Simulation summary

hexagonal Ge2Sb2Te5, start: HSE06 by G0W0 from HSE06 with spin-orbit coupling => G0W0 class margin 0.65 eV, E_inv (G0W0, negative for inverted bands) -0.65 eV
NaSrCd2GeBi (space group P21/m), start: HSE06 by G0W0 from HSE06 with spin-orbit coupling => G0W0 class margin 0.58 eV, E_inv (G0W0, negative for inverted bands) -0.58 eV, lasting inversion energy from one-shot GW -0.58 eV
CdZnSnSb2Te (space group P3m1), start: HSE06 by G0W0 from HSE06 with spin-orbit coupling => G0W0 class margin 0.12 eV, E_inv (G0W0, negative for inverted bands) -0.12 eV, lasting inversion energy from one-shot GW -0.12 eV
SbAs (space group C2/m), start: HSE06 by G0W0 from HSE06 with spin-orbit coupling => G0W0 class margin 0.25 eV, E_inv (G0W0, negative for inverted bands) -0.25 eV, lasting inversion energy from one-shot GW -0.25 eV
CdGaBiSe (space group P63mc), start: r²SCAN by G0W0's levels and their symmetry (from r2SCAN, with HSE06's spin-orbit coupling) => G0W0 class margin 0.75 eV, E_inv (G0W0, negative for inverted bands) -0.75 eV
MgPtTe (space group F-43m), start: HSE06 by G0W0 from HSE06 with spin-orbit coupling => G0W0 class margin 0.51 eV, E_inv (G0W0, negative for inverted bands) -2.50 eV, lasting inversion energy from one-shot GW -0.51 eV
Na2Sn3S4 (space group R-3m), start: HSE06 by G0W0 from HSE06 with spin-orbit coupling => G0W0 class margin 0.00 eV, E_inv (G0W0, negative for inverted bands) -0.09 eV, lasting inversion energy from one-shot GW 0.00 eV
Ga8GeAs6Te (space group F-43m), start: HSE06 by G0W0 from HSE06 with spin-orbit coupling => G0W0 class margin 0.95 eV, E_inv (G0W0, negative for inverted bands) 0.95 eV, lasting inversion energy from one-shot GW 0.95 eV